DFT results

formula & space group & case & theory & remark & result \\
\hline
Sn3ZrS4Se4 & Cm & - & r²SCAN & - & unit-cell parameter a 13.00 Å; lattice parameter b 7.589 Å; c lattice constant 7.564 Å \\
Mg5Ag4Zn & P4/mmm & (101) surface, 9.8 Å film & r²SCAN & - & DOS near EF (about ±0.2 eV) 0.381 states/eV per atom \\
RuCeSi3 & I4mm & - & r²SCAN & - & DOS near EF (about ±0.2 eV) 0.694 states/eV per atom \\
dichromium carbide (Cr2C) & R-3m & (11-20) slab, t_film = 5.5 Å & HSE & - & computed band-gap energy 0.0 eV \\
PtMg2 & I4/mcm & Al substitutional on Mg, 1 out of 16 & r²SCAN & - & substitutional energy -0.1 eV \\
Na2KH3Cl6 & C2/m & - & r²SCAN & - & formation energy from the elements -1.3 eV per atom \\
Pt4S5Te3 & Pm & sheet, 1 layer & HSE06+D3(BJ) & doubtful & ionization potential 5.3 eV \\
W3TaN4 & Pmm2 & Sn substitutional on W (site 2 of 3), 1 out of 12 & r²SCAN & - & DOS near EF (about ±0.4 eV) 0.334 states/eV per atom \\
Al3Pd5 & P6_3/mcm & - & vdW-DF3-opt1 & - & DOS near EF (about ±0.4 eV) 0.330 states/eV per atom \\
PdCo2Si2 & P4/mbm & Ge substitutional on Si, 1 out of 12 & GGA-PBEsol & - & substitutional energy 0.9 eV \\
MgScAu2 & Fm-3m & - & r2SCAN-L & - & DOS near EF (about ±0.2 eV) 0.531 states/eV per atom; average vF 7.044 10⁵ m/s \\
Ga2SnBi2 & I4/mmm & (101) surface, 7.5 Å film & GGA-PBEsol & - & surface energy 0.4 J m⁻² \\
ordered In0.25Ga0.75P & Amm2 & Ge substitutional on P (next to 4 Ga), 1 out of 16 & EV93 & - & computed largest spacing between adjacent energy levels near the Fermi level 1.475 eV; computed occupied-unoccupied gap 0.000 eV \\
palladium silicide (Pd2Si) & P4/nmm & Al substitutional on Si, 1 out of 8 & GGA-PBEsol & - & substitutional energy -0.3 eV \\
Al2CuNi & Fm-3m & (110) slab, t_film = 8.2 Å & HSE & - & DOS near EF (about ±0.2 eV) 0.352 states/eV per atom \\
ZnAg6Ca2 & P-3m1 & Cu substitutional on Ag, 1 out of 18 & PET-OMat-S (machine-learned potential) & - & substitutional energy 0.3 eV \\